Within r²SCAN+rVV10, a C atom (in C2H6Si; bonded to 3 H and Si; one of 2 alike) of the adsorbed product of the step O-SiMe2(NMe2)* + H → O-SiMe2* + HNMe2 (earlier: SiMe2(NMe2)2 binds at O-H and loses NMe2 as HNMe2) on α-cristobalite SiO2(101) with 4.9 single silanols per nm² (coverage 0.61 per nm²) (remark: the product may have lower forms) is found to have a bond length C-H of 1.09 Å, a bond length C-Si of 1.85 Å and a height above the adsorbate-free surface's top heavy atom of 2.5 Å.